Computed values

Calculations on AuCa2B (space group R3m) (with the lattice vectors of Ca2IrB) with HSE06 (remark: doubtful) yield a mean Fermi velocity of 5.138 10⁵ m/s. With PET-OMat-S (machine-learned potential), we obtain for BaSbSi (space group P-6m2) a lowest optical phonon at the zone centre (negative if imaginary) of 53.28 cm⁻¹. With PBEsol, we obtain for HgCu2BrCl2I (space group P1) (biaxial ε∥ = +1.6%, (001) plane) a lowest optical phonon at the zone centre (negative if imaginary) of 29.08 cm⁻¹. With PBEsol, we obtain for ordered LiCl0.5I0.5 (space group I-42d) (biaxial ε∥ = -1.5%, (001) plane) a volume of 25 Å³ per atom. Calculations on MgGe2HgTe4 (space group P2/m) (with the lattice vectors of MgSn2HgTe4) with r2SCAN yield a density of states within about 0.2 eV of the Fermi level of 0.247 states/eV per atom. Calculations on HgNa2Cs2P2 (space group R-3m) with BLYP+D3(BJ) (remark: doubtful) yield a hole mass (harmonic mean over directions) of 1.771 m_e. With r2SCAN, we obtain for W2InGaO8 (space group Imm2) a volume of 11 Å³ per atom. With r2SCAN, we obtain for TiSi3C4 (space group P-4m2) (pressure: 8 GPa) a lattice constant a of 3.094 Å, a lattice constant c of 8.890 Å, a density of 3.516 g/cm³, a mean distance to the nearest neighbour of 1.885 Å, a shortest distance from Ti to its first shell of neighbours of 1.996 Å and a longest distance from Ti to its first shell of neighbours of 1.996 Å. Calculations on Nb2Ta2GeSi (space group P4mm) (with the lattice vectors of Ta2Zr2GeSi) with r2SCAN yield a lowest optical phonon at the zone centre (negative if imaginary) of 61.43 cm⁻¹. Calculations on HgZnTe2 (space group P-4m2) (-3% biaxial strain in the (001) plane) with AM05 yield a theoretical band gap of 0.0 eV. With r²SCAN+SOC, we obtain for InV2 (space group I4/mmm) (biaxial ε∥ = -2%, (001) plane) a density of states within about 0.2 eV of the Fermi level of 0.606 states/eV per atom, a mean Fermi velocity of 3.965 10⁵ m/s, an energy relative to the unstrained cell of 11.68 meV/atom and a mean in-plane stress, positive in tension of -6.009 GPa. Calculations on GeSiC (space group P3m1) with GFN1-xTB (tight binding) yield a density of states within about 0.2 eV of the Fermi level of 0.184 states/eV per atom. With r2SCAN, we obtain for ordered Zr0.5Ti0.5Fe2 (space group F-43m) (remark: doubtful) a density of states within about 0.2 eV of the Fermi level of 0.619 states/eV per atom, a spin polarisation near the Fermi level of -0.96 % and a largest spin moment on one atom of 2.522 μB. With HISS, we obtain for GaAl3C2O2 (space group Fmm2) a bulk modulus of 163 GPa. Calculations on Al2GaSc2N5 (space group R3m) with PBEsol yield an energy of formation of -1.3 eV per atom. Calculations on Al5C3N (space group P63mc) (-1% uniaxial strain parallel to [11-20]) with vdW-DF3-opt2 yield an energy relative to the unstrained cell of 1.067 meV/atom and a uniaxial stress, positive in tension of -2.913 GPa.